formula & symmetry & system & functional & remark & result \\
\hline
MnS2Zn & Cm & - & GGA-PBEsol & doubtful & hole mass (harmonic mean over directions) 0.922 m_e \\
Pb4SSeTe2 & C2/m & - & DFT-LDA & doubtful & hole mass (harmonic mean over directions) 0.089 m_e \\
Be2ClLuN2 & P-6m2 & - & RPBE & doubtful & hole mass (harmonic mean over directions) 1.141 m_e \\
Ge4SSe2Te & Pm & +4.5% axial strain in the [001] direction & rev-vdW-DF2 & doubtful & hole mass (harmonic mean over directions) 0.567 m_e \\
H2O3Se & P1 & under 6 GPa pressure & rev-vdW-DF2 & - & hole mass (harmonic mean over directions) 1.792 m_e \\
Hf3ZrO8 & P-4m2 & +1.5% biaxial strain in the (100) plane, other dimensions held & GGA-PBEsol & doubtful & hole mass (harmonic mean over directions) 1.211 m_e \\
cubic double perovskite GaO6SbSr2 & - & - & GGA-PBEsol & doubtful & hole mass (harmonic mean over directions) 0.940 m_e \\
N2SZr2 & P6_3/mmc & - & GGA-PBEsol & - & hole mass (harmonic mean over directions) 0.453 m_e \\
Mg4O8SiZr & C2/m & - & GGA-PBE & doubtful & hole mass (harmonic mean over directions) 3.577 m_e \\
AlBi2O6Sc & R3 & - & GGA-PBE & doubtful & hole mass (harmonic mean over directions) 2.040 m_e \\
CdP2 & I4_122 & shear strain of +4.5% between the [110] and [001] directions & WC & - & hole mass (harmonic mean over directions) 0.546 m_e \\
w-BN & P63mc & +1.2% uniaxial strain along [1-100] & GGA-PBE & - & hole mass (harmonic mean over directions) 0.693 m_e; energy relative to the unstrained cell 2.273 meV/atom; uniaxial stress, positive in tension 10.52 GPa \\
Al3Ga5N8 & P3m1 & - & GGA-PBEsol & - & hole mass (harmonic mean over directions) 0.629 m_e \\
MgO2Sn & P4/nmm & - & SCAN & - & hole mass (harmonic mean over directions) 0.702 m_e \\
Al3AsP2 & I-4m2 & - & GGA-PBE & - & hole mass (harmonic mean over directions) 0.307 m_e; shear modulus (Hill average) 44.58 GPa; Young's modulus (Hill average) 112.2 GPa; elastic constant C11 145.7 GPa; elastic constant C12 30.06 GPa \\
I3P & R-3 & under 4 GPa pressure & DFT-LDA & - & hole mass (harmonic mean over directions) 0.630 m_e \\
Tl4Au6S5 & P31m & - & GGA-PBE & doubtful & hole mass (harmonic mean over directions) 1.637 m_e \\
Ga4AlP3As2 & Cm & - & GGA-PBEsol & - & hole mass (harmonic mean over directions) 0.201 m_e \\
Al3As2O12Sb & C2 & - & GGA-PBE & doubtful & hole mass (harmonic mean over directions) 4.550 m_e \\
Mg2O5Zn3 & R3m & uniaxially strained by -3% along [0001], zero transverse strain & PBEsol+D3 & - & hole mass (harmonic mean over directions) 0.829 m_e; energy relative to the unstrained cell 7.106 meV/atom; uniaxial stress, positive in tension -6.467 GPa \\
dolomite-type C2CdMgO6 & R-3 & - & WC & doubtful & hole mass (harmonic mean over directions) 2.916 m_e \\
Cd2CsF6Rb & Fm-3m & +1% axial strain in the [111] direction & mBJ & doubtful & hole mass (harmonic mean over directions) 1.245 m_e \\
Al2Ga3InN6 & Cm & +2% axial strain in the [100] direction & GGA-PBEsol & - & hole mass (harmonic mean over directions) 0.514 m_e; energy relative to the unstrained cell 3.592 meV/atom; uniaxial stress, positive in tension 5.027 GPa \\
elpasolite AgBiCl6Cs2 & - & -2.4% (111) biaxial strain & GLLB-SC & - & hole mass (harmonic mean over directions) 0.461 m_e \\